Simulation summary

DFT-r2SCAN run on YNi₄Sn in Cmmm finished: yttrium 4d occupation number per atom = 2.2, barycentre of the filled part of the Y 4d band referenced to the Fermi energy = -2.68 eV, nickel 3d occupation number per atom = 8.9, barycentre of the filled part of the Ni 3d band referenced to the Fermi energy = -1.86 eV, tin 5s occupation number per atom = 1.4, barycentre of the filled part of the Sn 5s band referenced to the Fermi energy = -8.63 eV
DFT-r2SCAN run on BaSr₃Al₈ in P3m1 finished: plasma energy ħω_p = 4.05 eV, root-mean-square Fermi velocity = 5.80 ×10⁵ m/s, interconnect figure of merit ρλ = 18.6 ×10⁻¹⁶ Ω m², ħω_p,min = 3.53 eV, highest plasma frequency ωp in any direction = 4.28 eV, ρ × λ (best axis) = 16.7 ×10⁻¹⁶ Ω m²
DFT-r2SCAN run on Rb₂Mo₃O₉(SeO₃) in P6₃ finished: bulk modulus K = 45 GPa
r2SCAN+rVV10 run on C6H8N2 in P21/c finished: conduction-band effective mass along b = 1.2 mₑ, effective mass of conduction electrons along a direction inclined 2° to the reciprocal lattice vector a* = 3.0 mₑ, electron effective mass along a direction 2° from [001] = 3.9 mₑ
r2SCAN+rVV10 run on Cd3MnS4 in P-43m finished: average atomic basin volume of cadmium from Bader analysis = 20.3 Å^3, average atomic basin volume of manganese from Bader analysis = 14.3 Å^3, average atomic basin volume of sulfur from Bader analysis = 29.4 Å^3
DFT-r2SCAN run on Ni₃ZnB₂ in C2/m finished: resistivity × MFP, worst axis = 20.2 ×10⁻¹⁶ Ω m²
DFT-r2SCAN run on LuRuGe in Pnma finished: imaginary part of the interband dielectric function at 3 eV = 13, imaginary part of the interband dielectric function at 5 eV = 8.3
DFT-r2SCAN run on Ti₄P₃ in I4̄3d finished: optical absorption per unit volume of a small spherical particle in water between 400 and 700 nm = 17 μm²/μm³, optical absorption per unit volume of a small spherical particle in water between 700 and 1350 nm = 4.4 μm²/μm³
r2SCAN+SOC run on C₄H₄O₄N₂ in P2₁/c finished: VB spin splitting = 0.00 meV, k-linear spin-splitting coefficient of the valence band = 0.00 eV Å, conduction-band spin splitting = 0.00 meV, conduction-band spin-splitting coefficient α = 0.00 eV Å
DFT-r2SCAN run on Ca2AgZn6 in Fm-3m finished: DOS(EF) = 0.52 per eV per atom
DFT-r2SCAN run on U₄PS₃ in R3̄m finished: Js = 0.68 T, spin polarization ratio at the Fermi level = 28 %
r2SCAN+U run on Li₃Co₉O₁₆ in P1 finished: hole mass 6° off [11̄0] = 3.3 mₑ, hole mass 6° off [110] = 3.5 mₑ